Calculated properties

| Compound | Symmetry | Case | Method | Remark | Result | lab value |
|---|---|---|---|---|---|---|
| MgZnSi2As4 | I-4 | - | DFT (PBEsol) | - | hole eff. mass (directional harmonic avg.) 0.179 m0; Hill-averaged shear modulus GH 33.97 GPa; modulus of elasticity (Hill average) 87.46 GPa; maximum zone-centre vibrational frequency of the computational cell 386.6 cm⁻¹; energy relative to the composition-weighted average of ZnSiAs2 and MgSiAs2 in their I-42d forms 14.17 meV per atom; Poisson's ratio (Hill) 0.287 | - |
| Li4Zn4AsP3 | P-43m, cubic | - | DFT (PBEsol) | - | hole eff. mass (directional harmonic avg.) 0.196 m0; Hill-averaged shear modulus GH 52.23 GPa; modulus of elasticity (Hill average) 124.7 GPa; maximum zone-centre vibrational frequency of the computational cell 408.8 cm⁻¹; energy relative to the composition-weighted average of LiZnP and LiZnAs in their F-43m forms 3.629 meV per atom; Poisson's ratio (Hill) 0.194 | - |
| lanthanum bismuth aluminum oxide (LaBiAl2O6) | P4/mmm, tetragonal | - | TPSS | - | hole eff. mass (directional harmonic avg.) 1.148 m0 | - |
| In5GaAs2P4 | P1, triclinic | - | DFT (r2SCAN) | - | hole eff. mass (directional harmonic avg.) 0.173 m0 | - |
| scandium gallium indium oxide (ScGaIn2O6) | R3, rhombohedral | - | DFT (LDA) | doubtful | hole eff. mass (directional harmonic avg.) 1.928 m0 | - |
| Pb6SeS5 | C2/m, monoclinic | - | optB88-vdW | doubtful | hole eff. mass (directional harmonic avg.) 0.136 m0 | - |
| Cs4As3Cl3 | Cm, monoclinic | - | DFT (PBEsol) | doubtful | hole eff. mass (directional harmonic avg.) 5.842 m0 | - |
| Sn2Ge6S3Se5 | - | two-dimensional structure | DFT (r2SCAN) | doubtful: it relaxed to a cell whose proportions differ from the given one's by over 8% | hole eff. mass (directional harmonic avg.) 0.787 m0 | - |
| lutetium aluminum gallium oxide (Lu4AlGa3O12) | R3, rhombohedral | - | DFT (PBE) | - | hole eff. mass (directional harmonic avg.) 1.855 m0; energy relative to the composition-weighted average of LuAlO3 and LuGaO3 in their R32 forms -0.211 meV per atom | - |
| scandium bismuth aluminum oxide (ScBiAl2O6) | R3, rhombohedral | - | SCAN | - | hole eff. mass (directional harmonic avg.) 1.626 m0 | - |
| molybdite (MoO3) | - | - | r²SCAN+rVV10 | - | hole eff. mass (directional harmonic avg.) 1.627 m0 | - |
| InAl2AsSb2 | Cm, monoclinic | - | revTPSS | doubtful | hole eff. mass (directional harmonic avg.) 0.151 m0 | - |
| barium molybdenum tungsten oxide (Ba2MoWO8) | I-4, tetragonal | - | LDA+U | doubtful | hole eff. mass (directional harmonic avg.) 2.677 m0 | - |
| Ti2SnGeO8 | P-1, triclinic | - | SCAN | - | hole eff. mass (directional harmonic avg.) 1.845 m0 | - |
| WMo3S5Se3 | Pm, monoclinic | - | DFT (LDA) | - | hole eff. mass (directional harmonic avg.) 0.869 m0 | - |
| SiGe3N4O2 | P1, triclinic | - | DFT (PBE) | doubtful | hole eff. mass (directional harmonic avg.) 2.524 m0 | - |
| TiGeSi2N4O2 | P1, triclinic | - | r²SCAN+rVV10 | doubtful | hole eff. mass (directional harmonic avg.) 3.073 m0 | - |
| ordered AlAs0.6Sb0.4 | Cm, monoclinic | - | PBEsol+D3(BJ) | doubtful | hole eff. mass (directional harmonic avg.) 0.222 m0 | - |
| HfSiC2 | R3m, rhombohedral | - | DFT (PBEsol) | doubtful | hole eff. mass (directional harmonic avg.) 1.130 m0 | - |
| GeSb2Se4 | R3m | - | rev-vdW-DF2 | doubtful: the gap is so narrow that the bands may be inverted | hole eff. mass (directional harmonic avg.) 0.144 m0 | - |
| In3Al2As4Sb | P1, triclinic | - | DFT (PBEsol) | doubtful: the gap is so narrow that the bands may be inverted | hole eff. mass (directional harmonic avg.) 0.061 m0 | - |
| hafnium molybdenum oxide (HfMoO5) | Pmc21, orthorhombic | - | PBE+U | doubtful | hole eff. mass (directional harmonic avg.) 2.674 m0 | - |
| W3MoS7Te | Cm, monoclinic | two-dimensional structure, 2 layers | PBE+D3(BJ) | - | hole eff. mass (directional harmonic avg.) 1.203 m0 | - |
| W2MoS5Te | Cm, monoclinic | - | DFT (PBE) | - | hole eff. mass (directional harmonic avg.) 0.785 m0 | - |
| Na5Li3F8 | I4/mmm | - | DFT (PBEsol) | - | hole eff. mass (directional harmonic avg.) 2.317 m0 | - |
| BiSb3S3Te3 | Cm, monoclinic | two-dimensional structure, 2 layers | PBE+D3(BJ) | doubtful: the gap is so narrow that the bands may be inverted | hole eff. mass (directional harmonic avg.) 0.565 m0 | - |
| cadmium indium sulfide (CdIn2S4) | Ama2, orthorhombic | - | DFT (PBEsol) | - | hole eff. mass (directional harmonic avg.) 0.436 m0 | CdIn2S4 (Fd-3m): hole mass 0.3 m_e |
| 2H-SnS2 | P-3m1 | - | PBE+D3(BJ) | - | hole eff. mass (directional harmonic avg.) 0.675 m0 | - |
| Cu2SO4 | Fddd | - | r²SCAN+D3(BJ) | doubtful | hole eff. mass (directional harmonic avg.) 2.419 m0 | - |
| ordered InSe0.5S0.5 | P-3m1, trigonal | two-dimensional structure, 2 layers | PBE+D3(BJ) | - | hole eff. mass (directional harmonic avg.) 1.831 m0 | - |
| Sr3CaZn2W2O12 | P1, triclinic | - | vdW-DF-C09 | doubtful | hole eff. mass (directional harmonic avg.) 0.893 m0 | - |
| ordered AlAs0.75P0.25 | P-43m, cubic | - | DFT (PBEsol) | - | hole eff. mass (directional harmonic avg.) 0.256 m0; Hill-averaged shear modulus GH 40.92 GPa; modulus of elasticity (Hill average) 104.0 GPa; maximum zone-centre vibrational frequency of the computational cell 395.0 cm⁻¹; energy relative to the composition-weighted average of AlP and AlAs in their F-43m forms 5.043 meV per atom; Poisson's ratio (Hill) 0.271 | - |